Simulation summary

compound; symmetry; case; functional; substitution energy [eV]
CuCr2Se4; I41/amd; Ga substituting for Cu, 1 in 4; PET-OMat-S (machine-learned potential); -0.79